the gas-phase reaction SnMe3(SiMe3) → SnMe3 + SiMe3 by a collision-limit estimate on ωB97M-V//PBE0-D3(BJ) (remark: not checked against measurements) => upper-bound log10 k(p→∞) at 200 °C, with k in s⁻¹ -12.9, upper-bound log10 k(p→∞) at 300 °C, with k in s⁻¹ -7.3, upper-bound log10 k(p→∞) at 400 °C, with k in s⁻¹ -3.5
gas-phase reaction CoCl2(NMe3) → CoCl2 + NMe3 by a collision-limit estimate on ωB97M-V//PBE0-D3(BJ) (remark: not checked against measurements) => upper-bound log10 k(p→∞) at 200 °C, with k in s⁻¹ 3.8, upper-bound log10 k(p→∞) at 300 °C, with k in s⁻¹ 6.1, upper-bound log10 k(p→∞) at 400 °C, with k in s⁻¹ 7.7
the gas-phase reaction Bi(iBu)Cl2 → BiCl2 + iBu by a collision-limit estimate on r2SCAN-D4//PBE0-D3(BJ) (remark: not checked against measurements) => upper-bound log10 k(p→∞) at 200 °C, with k in s⁻¹ -0.7, upper-bound log10 k(p→∞) at 300 °C, with k in s⁻¹ 2.9, upper-bound log10 k(p→∞) at 400 °C, with k in s⁻¹ 5.5
the gas-phase reaction SnCl2(AsH3) → SnCl2 + AsH3 by a collision-limit estimate on ωB97M(2)//PBE0-D3(BJ) (remark: not checked against measurements; at the collision or kT/h limit) => upper-bound log10 k(p→∞) at 300 °C, with k in s⁻¹ 13.1
gas-phase reaction ScCl2(NH2) → ScCl2 + NH2 by a collision-limit estimate on ωB97M(2)//PBE0-D3(BJ) (remark: not checked against measurements) => upper-bound log10 k(p→∞) at 200 °C, with k in s⁻¹ -29.0, upper-bound log10 k(p→∞) at 300 °C, with k in s⁻¹ -20.8, upper-bound log10 k(p→∞) at 400 °C, with k in s⁻¹ -15.1
gas-phase reaction Sb(OiPr)3 → Sb(OiPr)2 + OiPr by a collision-limit estimate on r2SCAN-D4//PBE0-D3(BJ) (remark: not checked against measurements) => upper-bound log10 k(p→∞) at 200 °C, with k in s⁻¹ -13.7, upper-bound log10 k(p→∞) at 300 °C, with k in s⁻¹ -7.8, upper-bound log10 k(p→∞) at 400 °C, with k in s⁻¹ -3.6
gas-phase reaction Si(NMe2)3(OH) → Si(NMe2)3 + OH by a collision-limit estimate on r2SCAN-D4//PBE0-D3(BJ) (remark: not checked against measurements) => upper-bound log10 k(p→∞) at 200 °C, with k in s⁻¹ -39.8, upper-bound log10 k(p→∞) at 300 °C, with k in s⁻¹ -29.6, upper-bound log10 k(p→∞) at 400 °C, with k in s⁻¹ -22.5
the gas-phase reaction BF3(py) → BF3 + pyridine, py: pyridine by a collision-limit estimate on CCSD(T)//PBE0-D3(BJ) (remark: not checked against measurements) => upper-bound log10 k(p→∞) at 200 °C, with k in s⁻¹ 6.8, upper-bound log10 k(p→∞) at 300 °C, with k in s⁻¹ 8.7, upper-bound log10 k(p→∞) at 400 °C, with k in s⁻¹ 10.0
gas-phase reaction MoO2Cl2(OH2) → MoO2Cl2 + H2O by a collision-limit estimate on CCSD(T)//PBE0-D3(BJ) (remark: not checked against measurements; at the collision or kT/h limit) => upper-bound log10 k(p→∞) at 200 °C, with k in s⁻¹ 13.0
gas-phase reaction Zr(OMe)3(SMe) → Zr(OMe)3 + SMe by a collision-limit estimate on ωB97M-V//PBE0-D3(BJ) (remark: not checked against measurements) => upper-bound log10 k(p→∞) at 200 °C, with k in s⁻¹ -19.7, upper-bound log10 k(p→∞) at 300 °C, with k in s⁻¹ -12.8, upper-bound log10 k(p→∞) at 400 °C, with k in s⁻¹ -8.0
the gas-phase reaction NbF4(SH) → NbF4 + SH by a collision-limit estimate on ωB97M(2)//PBE0-D3(BJ) (remark: not checked against measurements) => upper-bound log10 k(p→∞) at 200 °C, with k in s⁻¹ -12.2, upper-bound log10 k(p→∞) at 300 °C, with k in s⁻¹ -7.0, upper-bound log10 k(p→∞) at 400 °C, with k in s⁻¹ -3.3
gas-phase reaction Ag(NMe2) → Ag + NMe2 by a collision-limit estimate on ωB97M(2)//PBE0-D3(BJ) (remark: not checked against measurements) => upper-bound log10 k(p→∞) at 200 °C, with k in s⁻¹ 3.4, upper-bound log10 k(p→∞) at 300 °C, with k in s⁻¹ 5.6, upper-bound log10 k(p→∞) at 400 °C, with k in s⁻¹ 7.2